First-principles data

| compound | symmetry | case | functional | remark | solution energy at the highest saddle point, relative to bulk W [eV] |
|---|---|---|---|---|---|
| TaN | P-62m | W migration by the interstitial mechanism | RPBE on r²SCAN geometries | not checked against measurements; may not be converged with the cell's size | 11.93 |